Simulation summary

Si(100)-2×1 fully covered by Cl-Si-Si-Cl dimers, recoil ejection of Cl from the surface, kick 25° from the outward normal at a random open azimuth to the Cl atom, which has 1 Cl-Si bond to the surface and is outermost, 1.18 nm² cell at 0 K, one trajectory after a recoil of 5.119 eV / r2SCAN molecular dynamics / magnetic moment within the Cl's atomic spheres (at 12.07 fs) 0.00 μB / magnetic moment within the Cl's atomic spheres (at 25.04 fs) 0.00 μB / magnetic moment within the Cl's atomic spheres (at 44.82 fs) 0.00 μB / magnetic moment within the Cl's atomic spheres (at 67.36 fs) 0.46 μB / magnetic moment within the Cl's atomic spheres (at 95.19 fs) 0.50 μB